DFT results

| Crystal | Symmetry | Case | Functional | net magnetization [Bohr magnetons per atom] |
|---|---|---|---|---|
| HfFe2Pd9 | P4/mmm | -1% biaxial strain in the (110) plane | HSE06 | 0.76 |
| Cl3 Cs1 Mn1 | No. 221 | +3% equibiaxial strain in (001), other strain components zero | LDA | 0.00 |
| NaAgMnH6 | F-43m | - | PBEsol+SOC | 0.33 |
| Cr1 Cu3 | No. 59 | +2% equibiaxial strain in (001), other strain components zero | r²SCAN | 0.00 |
| Cu2 Mn1 S1 Se3 Si1 | No. 8 | - | HSE06 | 0.62 |
| VSnPtSe6 | Cm | spins alternating (010) planes | HSE06+D3(BJ) | 0.00 |
| Co1 Fe6 Ni1 Pt2 | No. 99 | at a pressure of 7.5 GPa | r²SCAN | 2.09 |
| cubic perovskite KNiF3 | - | -1.5% isotropic strain within the (001) plane | WC | 0.00 |